DFT results

rhombohedral perovskite BiAlO3 was studied in DD-RSH-CAM with spin-orbit coupling, where its calculated energy band gap equals 4.32 eV.
Within PBE0, Sr3Mg8Cd(PO4)8 (P-3, no. 147) (spin polarisation off) is found to have a calculated minimum direct energy gap of 7.30 eV and a crystal density of 3.10 g/cc.
Within r2SCAN+U, Na3Co(CO3)(PO4) (P21/m) is found to have a bulk elastic modulus of 71 GPa.
Within DFT (r2SCAN), interstitial Si in Cr5N6 (P63/mcm) (remark: may include the filling of a band) is found to have an interstitial silicon binding energy of 0.49 eV.